Simulation summary

- BeCdSi$_2$P$_4$ [#82]: the Bethe-Salpeter equation for an X-ray absorption spectrum (on r²SCAN's bands) BSE-calculated cross-section σ at the first peak of the phosphorus K-edge NEXAFS spectrum 0.24 Mb
- HgInPSe [#160]: the Bethe-Salpeter equation for an X-ray absorption spectrum (on r²SCAN's bands) BSE-calculated cross-section σ at the first peak of the phosphorus K-edge NEXAFS spectrum 0.32 Mb
- ZnGeAsP [#24]: the Bethe-Salpeter equation for an X-ray absorption spectrum (on r²SCAN's bands) BSE-calculated cross-section σ at the first peak of the phosphorus K-edge NEXAFS spectrum 0.29 Mb
- chalcopyrite cadmium tin phosphide [#122]: the Bethe-Salpeter equation for an X-ray absorption spectrum (on r²SCAN's bands) BSE-calculated cross-section σ at the first peak of the phosphorus K-edge NEXAFS spectrum 0.24 Mb
- Sr2GaGeP [P21/m]: the Bethe-Salpeter equation for an X-ray absorption spectrum (on r²SCAN's bands) BSE-calculated cross-section σ at the first peak of the phosphorus K-edge NEXAFS spectrum 0.16 Mb
- MgBeSn2P4 [I-4]: the Bethe-Salpeter equation for an X-ray absorption spectrum (on r²SCAN's bands) BSE-calculated cross-section σ at the first peak of the phosphorus K-edge NEXAFS spectrum 0.29 Mb
- MgHgSi2P4 [I-4]: the Bethe-Salpeter equation for an X-ray absorption spectrum (on r²SCAN's bands) BSE-calculated cross-section σ at the first peak of the phosphorus K-edge NEXAFS spectrum 0.29 Mb
- Sr$_3$P$_4$ [#43]: the Bethe-Salpeter equation for an X-ray absorption spectrum (on r²SCAN's bands) (remark: at one of P's 2 sites) BSE-calculated cross-section σ at the first peak of the phosphorus K-edge NEXAFS spectrum 0.29 Mb
- Be$_2$PN$_3$ [#36]: the Bethe-Salpeter equation for an X-ray absorption spectrum (on r²SCAN's bands) BSE-calculated cross-section σ at the first peak of the phosphorus K-edge NEXAFS spectrum 0.75 Mb